First-principles data

compound, symmetry, case, method, remark, theoretical band gap [eV]
K2AuCl4, P4/mmm, -, HSEsol, "doubtful: a missing or small moment may come from starting with too little spin, or none", 0.00
monoclinic Cd2Hg2Se2STe, Pm, -, HSE06 hybrid DFT, -, 0.20
rhombohedral In5P2As2Sb, R3m, -, PBE0, -, 0.40
orthorhombic ScPdAg, Cmcm, "+4.5% shear, axes [010] and [100]", BEEF-vdW, -, 0.00
tetragonal ScOBr, P4/nmm, -, r2SCAN meta-GGA, -, 3.88
rhombohedral Mg2Cd3SeTe4, R3m, under biaxial strain of +0.8% in the (10-10) plane, r²SCAN+rVV10, -, 1.01
Sr2CaPbTe4, P2/m, +1% uniaxial strain along [001], evGW0@r²SCAN, -, 3.03
orthorhombic Cd2Mg3S3Se2, Imm2, -, HSEsol, -, 2.78